Calculated properties

We ran RPBE on S-doped Σ7 (321)[-111] symmetric tilt grain boundary in fcc Rh (solute coverage of one atom per 0.81 nm²) (remark: the same calculation in r2SCAN missed its lab check) and found that its min E_seg vs. substitutional solute in bulk Rh (E_seg < 0: segregation favored) is -1.42 eV.